First-principles data

* ZnHgSi2O6 (space group R3): GGA-PBEsol static dielectric constant 30
* GeSbTe₃ (space group R3m, #160), -2.4% uniaxial deformation along [11̄00]: r2SCAN+rVV10 D(E) averaged from about 0.2 eV below to about 0.2 eV above E_F 0.439 states/eV per atom, elastic strain energy 3.365 meV/atom, applied uniaxial stress (σ > 0 for tension) -1.278 GPa
* CMn₂ (space group P3̄m1, #164), same cell size and shape as CV₂: MACE-MPA-0 (machine-learned potential) (remark: without LO-TO splitting) ω_max(Γ) 522 cm^-1
* Cd₂HgS₃ (space group Imm2, #44): GGA-PBEsol (remark: without LO-TO splitting) ω_max(Γ) 291 cm^-1